Compound; Symmetry; System; Functional; Remark; ⁷³Ge isotropic HF parameter a [MHz]; ⁷³Ge dipolar hyperfine constant T (A∥ = a_iso + 2T) [MHz]
diamond-cubic germanium; Fd-3m; vacancy–antimony defect pair (V_Ge–Sb_Ge), at the measured lattice, charge 0, spin 1/2, about Cs symmetry, nucleus: Ge with 3 Ge at 2.45 Å and 1 Sb at 2.66 Å, 6.06 Å from the atom with the most spin; PBEsol on HSE06 geometries; "another electronic state than HSE06's; the isotropic part lacks core polarization"; -0.07; 0.21
zincblende Si0.5Ge0.5; -; rhenium incorporated on the silicon sublattice, an ordered alloy, charge 0, spin 1/2, about D2d symmetry, nucleus: Ge with 3 Si at 2.41 Å and 1 Re at 2.42 Å, 2.42 Å from the atom with the most spin, mean of 4 alike; DD-PBE0 on HSE06 geometries; the isotropic part lacks core polarization; 12.9; 0.64